Simulation summary

Calculations on a magnesium vacancy defect in Mg5ZnO6 [C2/m, monoclinic] (site 4g at 0 0.33 0) with r²SCAN with HSE06 band edges (remark: further charges may be stable) yield an emission FWHM at 300 K for electron capture in charge state -1 of 0.64 eV.
With DFT-HSE06, we obtain for carbon at an interstitial site in Al7BN8 [Cm, monoclinic] an emission FWHM at 300 K for electron capture in charge state +1 of 0.88 eV.
With r²SCAN+rVV10 with HSE06 band edges, we obtain for hydrogen at an interstitial site in rock-salt strontium monoselenide [Fm-3m, cubic] an emission FWHM at 300 K for electron capture in charge state 0 of 0.48 eV.
Calculations on a phosphorus-on-silicon antisite defect in magnesium silicon diphosphide (MgSiP2) [Pna2_1, orthorhombic] with r²SCAN with HSE06 band edges (remark: further charges may be stable) yield a free-to-bound emission linewidth at 300 K (hole capture in charge state -1) of 0.54 eV.
With r²SCAN with HSE06 band edges, we obtain for a substitutional molybdenum impurity at the titanium site in anatase (titania) (remark: further charges may be stable) a free-to-bound emission linewidth at 300 K (hole capture in charge state +1) of 0.63 eV.
With r²SCAN with HSE06 band edges, we obtain for O vacancy in SbO2F [Cc] (site 4a at 0.07 0.08 0.75) (remark: further charges may be stable) a free-to-bound emission linewidth at 300 K (hole capture in charge state 0) of 0.61 eV.
Calculations on C on N's site in MgGa2GeN4 [I-42m] with r²SCAN with HSE06 band edges yield a free-to-bound emission linewidth at 300 K (hole capture in charge state -1) of 0.47 eV.
Calculations on a substitutional dysprosium impurity at the silver site in BaAgTeF [P4/nmm, tetragonal] with r²SCAN+rVV10 with HSE06 band edges yield a free-to-bound emission linewidth at 300 K (hole capture in charge state +1) of 0.40 eV.